{"compound": "NiYP", "space_group": "P6_3/mmc, no. 194", "method": "r2SCAN meta-GGA", "relative increase in electrical resistivity with temperature at room temperature [% per K]": 0.38, "resistivity ρ at T = 77 K [μΩ·cm]": 3.5, "ρ_wire (8 nm, 300 K, best of three axes) [μΩ·cm]": 39, "current-weighted electron mean free path at room temperature [nm]": 6.3, "Drude momentum relaxation time at room temperature [fs]": 13, "carrier thermal conductivity at room temperature according to the Wiedemann–Franz law [W m-1 K-1]": 27}
{"compound": "rock-salt indium monoarsenide", "method": "r2SCAN meta-GGA", "Drude plasma energy [eV]": 6.8, "Fermi velocity vF (rms) [×10⁶ m/s]": 0.85, "electronic density of states N(EF) for both spin directions [per eV per atom]": 0.56, "total e–ph coupling constant": 1.11, "electron–phonon transport coupling constant λtr": 1.59, "λtr-weighted median phonon energy [meV]": 9.4}
{"compound": "Ba2H3I", "space_group": "P-3m1, no. 164", "system": "at 300 K", "method": "r2SCAN meta-GGA", "phonon frequency below which 50% of the heat is carried [cm-1]": 51, "phonon frequency below which 90% of the heat is carried [cm-1]": 84}
{"compound": "Ni2SrSi", "space_group": "Pmmn, no. 59", "method": "r2SCAN meta-GGA", "highest phonon energy ħω_max [meV]": 49}
{"compound": "WAg2Se4", "space_group": "I-42m, no. 121", "method": "r²SCAN+rVV10 and r²SCAN", "remark": "signs depend on the cell's orientation", "piezoelectric constant e14 [C m⁻²]": -0.06, "piezoelectric constant e36 [C m⁻²]": 0.00}
{"compound": "rubidium germanium tribromide", "space_group": "Pna2_1, no. 33", "system": "negative charge carriers (e⁻)", "method": "r²SCAN with spin–orbit coupling", "thermopower at room temperature for a doping level of 1e+18 cm⁻³ [uV/K]": -446, "thermopower at room temperature for a doping level of 1e+19 cm⁻³ [uV/K]": -259, "thermopower at room temperature for a doping level of 1e+20 cm⁻³ [uV/K]": -130, "thermopower at room temperature for a doping level of 1e+21 cm⁻³ [uV/K]": -63}
{"compound": "CdBeSe2", "space_group": "I-42d", "method": "r2SCAN meta-GGA", "refractive index n⊥ for polarisation normal to c": 2.509, "index of refraction for c-polarized light": 2.416}
{"compound": "beta-tungsten monoboride", "space_group": "Cmcm, no. 63", "system": "W 4f core level, reference: tungsten, in space group 229", "method": "r2SCAN meta-GGA", "core-level binding energy referenced to the Fermi level [eV]": 31.73, "core-level shift [eV]": 0.33, "initial-state CLS [eV]": 0.49, "core-hole screening contribution to the binding energy shift [eV]": -0.15}